Simulation summary

Q: What does PBE0 give for ZrSi2N4 in Pm (uniaxial strain ∥ [100]: -2%)?
A: The calculated smallest valence-to-conduction band gap at the same k-point is 4.186 eV.

Task: estimate the DFT-PBEsol result for Ta3VSe10 in Amm2 (at 1 GPa) (remark: doubtful: the gap is so narrow that the bands may be crossed or inverted).
Answer: calculated smallest valence-to-conduction band gap at the same k-point 0.117 eV

Task: estimate the HSE06@PBE result for AlGa3B4N4P4 in P-6m2 ((0001) in-plane biaxial strain of +1%).
Answer: calculated smallest valence-to-conduction band gap at the same k-point 0.851 eV

Task: estimate the DFT (LDA) result for CuAu-ordered Ga0.5Al0.5N.
Answer: calculated smallest valence-to-conduction band gap at the same k-point 3.034 eV

Q: What does PBE0 give for LaCuOSe in P4/nmm (at the lattice parameters of LaCuOTe)?
A: The calculated smallest valence-to-conduction band gap at the same k-point is 2.535 eV.
Measurements on unstrained LaCuOSe (P4/nmm) find a band gap of 2.8 eV (direct).

Q: What does PBE0@PBE give for Ga3AlPAs3 in Cm?
A: The calculated smallest valence-to-conduction band gap at the same k-point is 2.400 eV.

Q: What does DFT-r2SCAN give for ordered Hf0.75Zr0.25O2 in Pmm2?
A: The calculated smallest valence-to-conduction band gap at the same k-point is 5.101 eV.

Task: estimate the HSE06@PBE result for LiInPI in R3m.
Answer: calculated smallest valence-to-conduction band gap at the same k-point 1.611 eV

Q: What does PBE+D3(BJ) give for InGaAs2 in R3m (on the lattice of InGaP2)?
A: The calculated smallest valence-to-conduction band gap at the same k-point is 0.284 eV.
Experiment gives Ga0.5In0.5As (alloy, F-43m) a band gap of 0.72 eV (polycrystal, 300 K, direct, n = 5e16 to 2.5e18 cm-3, photoconductivity).

Task: estimate the HSE06@PBE result for Ge2O3H2 in R-3 (under +0.75% shear between [11-20] and [1-100]).
Answer: calculated smallest valence-to-conduction band gap at the same k-point 6.377 eV

Q: What does GW (G₀W₀@PBE) give for cubic perovskite KMgF3 in Pm-3m (+0.5% biaxial strain in the (110) plane)?
A: The calculated smallest valence-to-conduction band gap at the same k-point is 11.32 eV.

Task: estimate the PBE+D3(BJ) result for gold gallium chloride (AuGaCl4) in C2/m (at the lattice parameters of AuScCl4).
Answer: calculated smallest valence-to-conduction band gap at the same k-point 0.915 eV

Q: What does HSE06@PBE give for cadmium magnesium zinc oxide (CdMg2ZnO4) in Amm2?
A: The calculated smallest valence-to-conduction band gap at the same k-point is 3.029 eV.

Task: estimate the DFT (LDA) result for 4H-SiC in P63mc.
Answer: calculated smallest valence-to-conduction band gap at the same k-point 3.300 eV
Measurements on SiC (3C, F-43m) find a smallest direct gap of 6.0 eV (298 K).

Q: What does PBE0@PBE give for α-SnSe in Pnma (-1.6% biaxial strain in the (100) plane)?
A: The calculated smallest valence-to-conduction band gap at the same k-point is 1.562 eV.
When unstrained SnSe (Pnma) is measured, the smallest direct gap is 1.3 eV.

Task: estimate the HSE06@PBE result for CdSnSi2O6 in C2/c (-2.4% biaxial strain in the (001) plane).
Answer: calculated smallest valence-to-conduction band gap at the same k-point 4.379 eV

Task: estimate the HSE06@PBE result for ordered Sn0.5Si0.5O2 in C2.
Answer: calculated smallest valence-to-conduction band gap at the same k-point 4.140 eV

Q: What does r2SCAN+D4 give for CsHClF in Ima2 ((010) in-plane biaxial strain of -1.5%)?
A: The calculated smallest valence-to-conduction band gap at the same k-point is 5.963 eV.

Task: estimate the DFT (LDA) result for beta-Si3N4 (P63 before optimization).
Answer: calculated smallest valence-to-conduction band gap at the same k-point 4.279 eV
When Si3N4 (γ, spinel, Fd-3m) is measured, the band gap is 5.05 eV (direct).

Task: estimate the r2SCAN+D3(BJ) result for In2GaP2As in Imm2.
Answer: calculated smallest valence-to-conduction band gap at the same k-point 0.592 eV

Q: What does vdW-DF2 give for ZnSnO2 in P4mm?
A: The calculated smallest valence-to-conduction band gap at the same k-point is 2.006 eV.

Task: estimate the DFT-PBE result for ilmenite-type ZnSiO3 (uniaxial strain ∥ [1-100]: +1.5%).
Answer: calculated smallest valence-to-conduction band gap at the same k-point 3.726 eV

Task: estimate the HSE06@PBE result for hafnium nitride (Hf3N4) in I-43d.
Answer: calculated smallest valence-to-conduction band gap at the same k-point 3.064 eV
In experiments on Hf3N4 (cubic Th3P4 type, I-43d), the band gap is 1.8 eV (nearly direct; spectroscopy combined with theory, soft X-ray spectroscopy).

Q: What does DFT-PBE give for tin oxide (SnO2) in P3_121?
A: The calculated smallest valence-to-conduction band gap at the same k-point is 1.657 eV.
Experiment gives SnO2 (tetragonal, P42/mnm) a band gap of 3.6 eV.